First-principles data

We ran HSE06 on Hf_Y-Ca_Y in cubic Y2O3 [No. 206] (charge -1, spin 1/2, on the Y site with 6 O at a mean 2.28 Å and the Y site with 6 O at a mean 2.28 Å, about C1 symmetry, nucleus: Y with 6 O at 2.24 to 2.39 Å, 3.8 Å from the atom with the most spin) (remark: hardly checked against measurements for such a metal; the orbital term is left out, and may be large; the isotropic part lacks core polarization) and found that its isotropic ⁸⁹Y hyperfine coupling a is -21.7 MHz and its axial ⁸⁹Y hyperfine coupling b (A∥ = a + 2b) is -2.64 MHz.